DFT results

1. a-InGaZnO4 (cooling rate 270 K/ps), O atom (bonded to 3 Ga; to 2 Ga without the defect; 2.74 Å from the defect) at an O vacancy holding one H (charge -1; as H on metal; the missing O was bonded to 1 In and 2 Ga; nearest metals Ga at 1.7 Å, Ga at 1.8 Å, In at 2.5 Å, Ga at 3.4 Å and Zn at 3.4 Å): r2SCAN (remark: not checked against measurements; a learned potential made the glass; metals trap two of the electrons, and in HSE06 such forms are almost never as stable as charge +1; includes a lasting rearrangement of the glass; without the cell's charged background, about 0.2 eV higher per unit of positive charge; with the core hole its sign may differ) initial-state O 1s binding energy relative to the average for oxygen in the defect-free film 0.16 eV, O 1s binding energy shift in the initial-state approximation, relative to the same atom without the defect 0.44 eV